According to r2SCAN ΔSCF, a Ga atom (with a share of the trapped electrons; neighbours O at 1.87, 1.89 and 1.96 Å; nearest metal In at 2.63 Å; 1.69 Å from the defect) at an O vacancy (charge 0; the missing O was bonded to 2 In and 1 Ga; nearest metals Ga at 1.7 Å, In at 1.9 Å, In at 2.7 Å, In at 3.5 Å and In at 3.6 Å) in amorphous InGaZnO4 (remark: not checked against measurements; a learned potential made the glass) has a Ga 2p core-level binding energy shift relative to the Ga average in the defect-free film of -0.60 eV.
At the HSE06 ΔSCF on r2SCAN geometries level, the point defect Ge_As in zinc-blende GaAs (charge -1, atom: Ga with 1 Ge at 2.40 Å and 3 As at 2.47 Å, 2.4 Å from the defect) (remark: such values missed their lab check, which had only other elements; one k-point can split like atoms by about 0.3 eV) shows a Ga 2p core-electron binding energy shift (ΔCEBE) relative to the pristine lattice of -0.61 eV.
According to r2SCAN ΔSCF, a Ga atom (with a share of the trapped electrons; neighbours O at 1.89, 1.92 and 1.92 Å; nearest metal Zn at 2.53 Å; 1.62 Å from the defect) at an O vacancy (charge 0; the missing O was bonded to 1 In, 1 Ga and 1 Zn; nearest metals Ga at 1.6 Å, Zn at 1.7 Å, In at 2.3 Å, In at 3.0 Å and Zn at 3.1 Å) in In-Ga-Zn oxide (amorphous, 4:2:3 metal atomic ratio) (remark: not checked against measurements; a learned potential made the glass) has a Ga 2p core-level binding energy shift relative to the Ga average in the defect-free film of -0.53 eV.
At the LAK ΔSCF on r2SCAN geometries level, a Ga atom (neighbours O at 1.78, 1.82, 1.86 and 1.88 Å; nearest metal Ga at 3.07 Å; 2.3 Å from the defect) at interstitial H (charge +1; as a hydroxyl; nearest metals Ga at 2.3 Å, Zn at 2.4 Å, Zn at 2.7 Å, Zn at 2.7 Å and Ga at 3.2 Å) in In-Ga-Zn oxide (amorphous, 1:3:2 metal atomic ratio) (remark: not checked against measurements; a learned potential made the glass; without the cell's charged background, about 0.2 eV higher per unit of positive charge) shows a Ga 2p core-level binding energy shift relative to the Ga average in the defect-free film of 0.34 eV.
At the HSE06 ΔSCF on r2SCAN geometries level, a Ga atom (with a share of the trapped electrons; neighbours O at 1.89, 1.90 and 1.93 Å; nearest metal In at 2.61 Å; 1.55 Å from the defect) at an O vacancy (charge 0; the missing O was bonded to 1 In and 2 Ga; nearest metals In at 1.1 Å, Ga at 1.5 Å, Ga at 3.2 Å, Ga at 3.3 Å and Ga at 3.4 Å) in In-Ga-Zn oxide (amorphous, 1:4:1 metal atomic ratio) (remark: not checked against measurements; a learned potential made the glass; includes a lasting rearrangement of the glass) shows a Ga 2p core-level binding energy shift relative to the Ga average in the defect-free film of 0.15 eV.
According to HSE06 ΔSCF on r2SCAN geometries, a Ga atom (neighbours O at 1.79, 1.84 and 1.86 Å; H at 1.65 Å; nearest metal Zn at 2.98 Å; 1.65 Å from the defect) at an O vacancy holding one H (charge +1; as H on metal; the missing O was bonded to 2 Ga and 1 Zn; nearest metals Ga at 1.8 Å, Zn at 1.9 Å, Zn at 2.5 Å, Ga at 3.2 Å and Zn at 3.6 Å) in amorphous Ga-Zn mixed oxide with a molar Ga-to-Zn ratio of 1:2 (remark: not checked against measurements; a learned potential made the glass; includes a lasting rearrangement of the glass; without the cell's charged background, about 0.2 eV higher per unit of positive charge) has a Ga 2p core-level binding energy shift relative to the Ga average in the defect-free film of -0.04 eV.
According to PBEsol ΔSCF on r2SCAN geometries, a nearest-neighbor H_i–Ga_Hf pair in ordered Hf0.5Zr0.5O2 (space group Pc, No. 7) (polar orthorhombic phase, Hf and Zr in alternate (001) planes, charge -2, atom: Ga with 6 O at 1.97 to 2.29 Å, part of the defect) (remark: such values missed their lab check, which had only other elements) has a Ga 2p core-level shift with respect to Ga_Hf in the -1 charge state of -0.08 eV.
At the LAK ΔSCF on r2SCAN geometries level, a Ga atom (neighbours O at 1.85, 1.89, 1.91 and 2.28 Å; H at 1.59 Å; nearest metal Ga at 2.91 Å; 1.59 Å from the defect) at an O vacancy holding one H (charge +1; as H on metal; the missing O was bonded to 3 Ga; nearest metals Ga at 1.8 Å, Ga at 2.0 Å, Ga at 2.3 Å, Ga at 3.1 Å and Ga at 3.2 Å) in amorphous Ga2O3 (remark: not checked against measurements; a learned potential made the glass; without the cell's charged background, about 0.2 eV higher per unit of positive charge) shows a Ga 2p core-level binding energy shift relative to the Ga average in the defect-free film of -0.30 eV.
According to r2SCAN ΔSCF, a Ga atom (neighbours O at 1.84, 1.88, 1.93, 2.01 and 2.11 Å; nearest metal Zn at 3.02 Å) in In-Ga-Zn oxide (amorphous, 2:2:1 metal atomic ratio) (quenched sample no. 5, free of defects) (remark: not checked against measurements; a learned potential made the glass) has a Ga 2p core-level binding energy shift relative to the Ga average in the defect-free film of -0.38 eV.
At the PBEsol ΔSCF on r2SCAN geometries level, the point defect Li_Ga in wurtzite GaN (charge -2, atom: Ga with 4 N at 1.88 to 1.98 Å, 3.1 Å from the defect) (remark: such values missed their lab check, which had only other elements) shows a Ga 2p core-electron binding energy shift (ΔCEBE) relative to the pristine lattice of -0.93 eV.
At the r2SCAN ΔSCF level, a Ga atom (with a share of the trapped electrons; neighbours O at 1.88, 1.90 and 1.96 Å; nearest metal Ga at 2.43 Å; 3.1 Å from the defect) at interstitial H (charge -1; as a hydroxyl; nearest metals Ga at 2.4 Å, In at 2.6 Å, Ga at 2.9 Å, Ga at 3.0 Å and Ga at 3.1 Å) in amorphous In-Ga oxide (In:Ga = 1:1) (remark: not checked against measurements; a learned potential made the glass; metals trap two of the electrons, and in HSE06 such forms are almost never as stable as charge +1; includes a lasting rearrangement of the glass; without the cell's charged background, about 0.2 eV higher per unit of positive charge) shows a Ga 2p core-level binding energy shift relative to the Ga average in the defect-free film of -0.40 eV.
At the LAK ΔSCF on r2SCAN geometries level, a Ga atom (with a share of the trapped electrons; neighbours O at 1.85, 1.87 and 1.95 Å; nearest metal In at 2.56 Å; 1.63 Å from the defect) at an O vacancy (charge 0; the missing O was bonded to 1 In, 2 Ga and 1 Zn; nearest metals Ga at 1.6 Å, In at 1.7 Å, Ga at 2.1 Å, Zn at 2.5 Å and Zn at 3.6 Å) in In-Ga-Zn oxide (amorphous, 1:2:1 metal atomic ratio) (remark: not checked against measurements; a learned potential made the glass) shows a Ga 2p core-level binding energy shift relative to the Ga average in the defect-free film of -0.77 eV.
At the r2SCAN ΔSCF on HSE06 geometries level, a Ga atom (bonded to 1 H at 1.82 Å and 4 N at 1.97 to 2.02 Å; bonded to the added H; 5.8 Å into the GaN from the interface at the Ga face (0001) of GaN) at interstitial H (charge -1; 5.2 Å into the GaN from the interface at the Ga face (0001) of GaN) in a stack of GaN capped with SiO2 on its polar surfaces (remark: atoms' shifts narrowly missed their lab check; one small model of the interface) shows a Ga 2p XPS peak shift towards higher binding energy from the mean peak position inside defect-free GaN of -0.68 eV.
According to HSE06 ΔSCF on r2SCAN geometries, a Ga atom (with a share of the trapped electrons; neighbours O at 1.87, 1.87, 2.16 and 2.34 Å; nearest metal Ga at 2.68 Å; 1.59 Å from the defect) at an O vacancy (charge 0; the missing O was bonded to 2 Ga and 1 Zn; nearest metals Ga at 1.6 Å, Ga at 1.6 Å, Zn at 2.4 Å, Zn at 3.2 Å and Zn at 3.6 Å) in In-Ga-Zn oxide (amorphous, 1:1:2 metal atomic ratio) (remark: not checked against measurements; a learned potential made the glass) has a Ga 2p core-level binding energy shift relative to the Ga average in the defect-free film of -0.18 eV.
At the PBEsol ΔSCF on HSE06 geometries level, a Ga atom (bonded to 3 O at 1.87 to 1.94 Å and 1 In at 2.70 Å; 1.7 Å from the defect's centre; 6.8 Å into the amorphous InGaZnO4 from the interface) at an O vacancy (charge 0; 5.2 Å into the amorphous InGaZnO4 from the interface) in a stack of all-amorphous HfO2-on-InGaZnO4 stack (remark: atoms' shifts narrowly missed their lab check; one small model of the interface) shows a Ga 2p core-level shift with respect to the mean binding energy in the interior of a-InGaZnO4 without the defect of -0.25 eV, an initial-state component of the Ga 2p binding-energy shift, referenced to the average peak position inside the pristine a-InGaZnO4 of 0.39 eV and a Ga 2p binding energy shift arising from final-state effects, relative to the average line inside the amorphous InGaZnO4 in the absence of the defect of -0.64 eV.
At the r2SCAN ΔSCF on HSE06 geometries level, a Ga atom (bonded to 3 N at 1.87 to 1.89 Å; 2.7 Å from the defect's centre; 1.1 Å into the GaN from the interface at the Ga face (0001) of GaN) at an N vacancy (charge +1; 1.5 Å into the amorphous Si3N4 from the interface at the Ga face (0001) of GaN) in a stack of GaN capped with Si3N4 on its polar surfaces (remark: atoms' shifts narrowly missed their lab check; one small model of the interface; a bond of the stack has broken) shows a Ga 2p binding energy shift with respect to the same atom without the defect of 0.74 eV.
At the HSE06 ΔSCF on r2SCAN geometries level, a Ga atom (with a share of the trapped electrons; neighbours O at 1.87, 2.00, 2.04 and 2.08 Å; nearest metal In at 2.64 Å; 1.99 Å from the defect) at an O vacancy (charge 0; the missing O was bonded to 1 In and 2 Ga; nearest metals Ga at 2.0 Å, In at 2.0 Å, Ga at 2.7 Å, Ga at 3.2 Å and In at 3.5 Å) in amorphous In-Ga mixed oxide with a molar In-to-Ga ratio of 3:1 (remark: not checked against measurements; a learned potential made the glass) shows a Ga 2p core-level binding energy shift relative to the Ga average in the defect-free film of -0.35 eV.
According to r2SCAN ΔSCF, a nearest-neighbor H_i–Ga_Si pair in c-Si (charge 0, atom: Ga with 1 H at 1.72 Å and 3 Si at 2.35 to 2.37 Å, part of the defect) (remark: such values missed their lab check, which had only other elements; one k-point can split like atoms by about 0.3 eV) has a Ga 2p core-level shift with respect to Ga_Si in the -1 charge state of 1.03 eV, a Ga 2p BE shift due to initial-state effects, relative to the Ga-on-Si defect at q = -1 of 0.90 eV and a final-state component of the Ga 2p CLS (vs. Ga_Si with q = -1) of 0.13 eV.
According to r2SCAN ΔSCF, a Ga atom (neighbours O at 1.86, 1.90 and 1.91 Å; H at 1.59 Å; nearest metal Zn at 2.90 Å; 1.59 Å from the defect) at an O vacancy holding two H (charge +2; as one H on metal and a hydroxyl; the missing O was bonded to 1 Ga and 3 Zn; nearest metals Ga at 1.8 Å, Zn at 2.1 Å, Zn at 2.3 Å, Zn at 2.8 Å and Zn at 3.3 Å) in In-Ga-Zn oxide (amorphous, 1:3:6 metal atomic ratio) (remark: not checked against measurements; a learned potential made the glass; the structure isn't a minimum in HSE06; without the cell's charged background, about 0.2 eV higher per unit of positive charge) has a Ga 2p core-level binding energy shift relative to the Ga average in the defect-free film of 0.39 eV.
At the HSE06 ΔSCF level, a Ga atom (bonded to 4 N at 1.89 to 2.33 Å and 1 H at 1.94 Å; bonded to the added H; 1.7 Å into the Al0.25Ga0.75N from the interface at the N face (000-1) of GaN) at interstitial H (charge +1; 0.2 Å into the GaN from the interface at the N face (000-1) of GaN) in a stack of pseudomorphic Al0.25Ga0.75N on GaN(0001) (remark: atoms' shifts narrowly missed their lab check; one small model of the interface; the alloy is an ordered stand-in; includes this model's interface dipole) shows a Ga 2p XPS peak shift towards higher binding energy from the mean peak position inside defect-free GaN of 1.18 eV.
At the PBEsol ΔSCF on HSE06 geometries level, a Ga atom (bonded to 4 O at 1.83 to 1.87 Å; 5.2 Å into the β-Ga2O3 from the interface) in a stack of amorphous Al2O3 on (-201) β-Ga2O3 (remark: atoms' shifts narrowly missed their lab check; one small model of the interface; the glass has partly ordered) shows a Ga 2p core-level shift (CLS) referenced to the mean binding energy within the β-phase Ga2O3 of -0.08 eV, an initial-state part of the Ga 2p shift (relative to the mean line inside the β-Ga2O3) of 0.05 eV and a final-state (screening) part of the Ga 2p shift (relative to the mean line inside the β-Ga2O3) of -0.13 eV.
According to r2SCAN ΔSCF, a Ga atom (neighbours O at 1.81, 1.84, 1.90 and 2.30 Å; H at 1.69 Å; nearest metal Zn at 2.93 Å; 1.69 Å from the defect) at interstitial H (charge -1; as H on metal; nearest metals Ga at 1.7 Å, Ga at 1.7 Å, Ga at 2.8 Å, Ga at 3.1 Å and Zn at 3.3 Å) in In-Ga-Zn oxide (amorphous, 2:1:1 metal atomic ratio) (remark: not checked against measurements; a learned potential made the glass; usually not the lowest form at this charge; without the cell's charged background, about 0.2 eV higher per unit of positive charge) has a Ga 2p core-level binding energy shift relative to the Ga average in the defect-free film of 0.04 eV.
At the LAK ΔSCF on r2SCAN geometries level, a Ga atom (with a share of the trapped electrons; neighbours O at 1.88, 1.95 and 1.98 Å; nearest metal In at 2.60 Å; 2.37 Å from the defect) at interstitial H (charge -1; as a hydroxyl; nearest metals Ga at 2.4 Å, In at 2.7 Å, In at 2.8 Å, In at 2.8 Å and In at 3.2 Å) in amorphous In-Ga mixed oxide with a molar In-to-Ga ratio of 2:1 (remark: not checked against measurements; a learned potential made the glass; it may ionize in a larger cell; metals trap two of the electrons, and in HSE06 such forms are almost never as stable as charge +1; without the cell's charged background, about 0.2 eV higher per unit of positive charge) shows a Ga 2p core-level binding energy shift relative to the Ga average in the defect-free film of -0.45 eV.
According to r2SCAN ΔSCF, a Ga atom (with a share of the trapped electrons; neighbours O at 1.84, 1.87 and 1.87 Å; nearest metal Ga at 2.44 Å; 1.49 Å from the defect) at an O vacancy (charge 0; the missing O was bonded to 3 Ga; nearest metals Ga at 1.5 Å, Ga at 1.6 Å, Ga at 2.2 Å, Ga at 3.4 Å and Ga at 3.7 Å) in amorphous Ga-Zn mixed oxide with a molar Ga-to-Zn ratio of 5:1 (remark: not checked against measurements; a learned potential made the glass) has a Ga 2p core-level binding energy shift relative to the Ga average in the defect-free film of -0.42 eV.
At the HSE06 ΔSCF level, the mean line of the regular Ga atoms inside the Al0.25Ga0.75As in a stack of epitaxial Al0.25Ga0.75As on GaAs(001) with no misfit strain relaxation (remark: one small model of the interface; the alloy is an ordered stand-in; includes this model's interface dipole) shows an E_B − ⟨E_B⟩ for Ga 2p (average taken inside the GaAs) of 0.04 eV.
At the LAK ΔSCF on r2SCAN geometries level, a Ga atom (with a share of the trapped electrons; neighbours O at 1.89, 1.90 and 1.93 Å; nearest metal In at 2.60 Å; 2.55 Å from the defect) at interstitial H (charge -1; as a hydroxyl; nearest metals Ga at 2.5 Å, In at 2.5 Å, Ga at 2.6 Å, Ga at 3.0 Å and Ga at 3.0 Å) in amorphous In-Ga-Zn oxide (In:Ga:Zn = 2:3:1) (remark: not checked against measurements; a learned potential made the glass; it may ionize in a larger cell; metals trap two of the electrons, and in HSE06 such forms are almost never as stable as charge +1; without the cell's charged background, about 0.2 eV higher per unit of positive charge) shows a Ga 2p core-level binding energy shift relative to the Ga average in the defect-free film of -0.80 eV.
According to r2SCAN ΔSCF, a Ga atom (neighbours O at 1.88, 1.93, 2.00 and 2.16 Å; H at 1.55 Å; nearest metal Ga at 2.83 Å; 1.55 Å from the defect) at an O vacancy holding two H (charge +2; as one H on metal and a hydroxyl; the missing O was bonded to 3 Ga; nearest metals Ga at 2.0 Å, Ga at 2.2 Å, Ga at 2.6 Å, Ga at 3.2 Å and Ga at 3.4 Å) in amorphous In-Ga oxide (In:Ga = 1:5) (remark: not checked against measurements; a learned potential made the glass; without the cell's charged background, about 0.2 eV higher per unit of positive charge) has a Ga 2p core-level binding energy shift relative to the Ga average in the defect-free film of -0.09 eV.
According to LAK ΔSCF on r2SCAN geometries, the nearest metal to an H on metal at an O vacancy holding one H (charge +1) in In-Ga-Zn oxide (amorphous, 3:1:1 metal atomic ratio) (remark: not checked against measurements; a learned potential made the glass; without the cell's charged background, about 0.2 eV higher per unit of positive charge) has a mean shift in Ga 2p core-electron binding energy (ΔCEBE) across 4 sites where the atom is gallium, measured from that element's average in the defect-free film of 0.19 eV, a minimum Ga 2p core-level binding-energy shift over 4 Ga sites (relative to the Ga mean in the defect-free film) of -0.06 eV and a highest gallium 2p binding-energy shift among the 4 sites occupied by gallium, with that element's mean in the defect-free film taken as zero of 0.46 eV.